Simulation summary

TaSi<sub>2</sub>(10-12) slab with one Mo atom substituted at the Ta site 1.2 Å below its Si-terminated surface; rev-vdW-DF2; shortest d(Mo–Ta) 3.09 angstrom